First-principles data

Formula	Space group	System	Method	Remark	γ_surf [J/m²]
Ti2WRu	P4/mmm	(110) surface, 4.3 Å film	optB88-vdW	doubtful: it includes the strain energy of another functional's geometry	2.58
Rh3In	I4/mmm	(100) face, thickness t = 7.9 Å	PBEsol	-	2.09
MgRhNiIn	F-43m	(110) surface, 8.8 Å film	PBEsol	-	1.41
CsHS2O7	P-1	(010) face, thickness t = 7.6 Å	HISS+SOC	doubtful: it includes the strain energy of another functional's geometry	0.07
Ga2Al3As3Sb2	I-4m2	(100) face, thickness t = 4.2 Å	HSE06	-	0.52
Pt8Ge	I4/mmm	(100) surface, 4.1 Å film	PBEsol	-	2.37
SrAu2ZnSn	I-4m2	(100) surface, 6.6 Å film	HSE06	doubtful: it includes the strain energy of another functional's geometry	0.78
kotulskite (palladium monotelluride)	-	(10-10) face, thickness t = 10.8 Å	r²SCAN+rVV10	doubtful: it includes the strain energy of another functional's geometry	0.66
PdAu3Cu2In3	P-62m	(10-10) face, thickness t = 13.2 Å	HSE06	doubtful: it includes the strain energy of another functional's geometry	1.02
BaCu2Si	Pmmn	(100) face, thickness t = 6.2 Å	HSE06	doubtful: it includes the strain energy of another functional's geometry	0.89
TiNb2Ge2	P4/mbm	(100) face, thickness t = 10.1 Å	PET-MAD-S 1.6 (machine-learned potential)	-	2.43
Ti3MoRu2	P4/mmm	(101) face, thickness t = 11.6 Å	PBEsol	-	2.94